Q: What does HSE06 give for a Cd_Al center in ordered AlSb0.5As0.5 [P-4m2] (an ordered alloy) (remark: spin-orbit coupling matters here, and is left out; not converged with the cell's size; not checked against measurements)?
A: The trap level Et − Ev (0/-) is 0.40 eV and the trap depth Ec − Et (0/-) is 0.94 eV.

Q: What does r2SCAN+rVV10 with HSE06 band edges give for a La_Al center in ordered AlSb0.75As0.25 [P-43m] (an ordered alloy) (remark: not converged with the cell's size; spin-orbit coupling matters here, and is left out; less sure for a partly filled d or f shell; a charge may not be stable)?
A: The trap level Et − Ev (+/0) is 0.05 eV and the trap depth Ec − Et (+/0) is 1.37 eV.